Simulation summary

* In3Ga2AlN6 in R3: PET-OMAD-S (machine-learned potential) arithmetic mean of the Voigt and Reuss shear moduli 68.52 GPa, polycrystalline Young's modulus (Hill) 179.0 GPa, elastic stiffness constant C11 245.6 GPa, elastic stiffness constant C12 112.5 GPa, elastic stiffness constant C13 91.38 GPa, elastic stiffness constant C33 308.3 GPa